[DFT-HSE06] Cd2VO4 in C2/m: mean Cd–neighbor distance (5 nearest neighbors) = 2.266 Å